Crystal & Space group & System & Functional & Remark & Calculated band gap [eV] & lab value \\
\hline
C40 CrSi2 & - & -1% uniaxial strain along [0001] & hybrid DFT (HSE06) & - & 1.21 & unstrained CrSi2 (P6222): band gap 0.3 eV (approximate value) \\
ordered Hg0.5Cd0.5Se0.5Te0.5 & P-4m2 & Pmm2 order with 33% unlike pairs & hybrid DFT (HSE06) & - & 0.51 & - \\
Fe2AgIn3 & P4/mmm & - & hybrid DFT (HSE06) & doubtful: it relaxed to a cell whose proportions differ from the given one's by over 8% & 0.00 & - \\
CdAg2SiSeTe3 & Aem2 & Cm order with 42% unlike pairs & rSCAN & - & 0.49 & - \\
C16H14IN3S2 & P1 & at 6 GPa & HSE06+D3(BJ) & - & 3.16 & - \\
CuCNSe & P6_3mc & - & TPSSh & - & 2.88 & - \\
Ru2NiAl4 & R-3m & - & DFT (r2SCAN) & - & 0.00 & - \\
Na6SnS4 & P63mc & - & DFT (PBEsol) & - & 1.05 & - \\
MnN2S2 & P-3m1 & - & CAM-B3LYP & - & 3.09 & - \\
SnCu & I4/mmm & - & hybrid DFT (HSE06) & - & 0.00 & - \\
ordered Mg0.5Zn0.375Cd0.125Se & C2 & +4.5% uniaxial strain along [001] & hybrid DFT (HSE06) & - & 2.68 & - \\
Si3C4 & C2/m & - & TPSS & - & 0.76 & - \\
Cu7Al & P2/m & - & DFT (PBEsol) & - & 0.00 & - \\
RhAl & P213 & - & WC & - & 0.00 & - \\
RhZrLiSi & F-43m & - & HSEsol & - & 2.23 & - \\
ordered K0.75Na0.25NbO3 & Im-3m & - & DD-PBE0 & - & 2.82 & - \\